Calculated properties

* SiMe3(NHSiMe3) adsorbed on fluorinated monoclinic HfO2(001), with 7.6 bridging F per nm², coverage 0.95 per nm², intact: rev-vdW-DF2//r2SCAN+rVV10 (remark: not checked against measurements; one of several forms of this termination; the surface is metastable, as it has a lower form) adsorption energy, defined as E(adsorbate/surface) − E(surface) − E(free adsorbate) -0.81 eV
* wurtzite BeO in P63mc, Si on Be's site, with the pure elements as reservoirs: HSE (remark: not checked against measurements) energy of defect formation with the Fermi level at the gap centre 4.36 eV, q minimizing the formation energy E_f(q) at EF = Eg/2 above the VBM 2 e, defect formation energy ΔHD,q (q = +2, EF = EV) -5.21 eV, defect formation energy ΔHD,q (q = 0, EF = EV) 7.50 eV, defect formation energy ΔHD,q (q = -2, EF = EV) 23.00 eV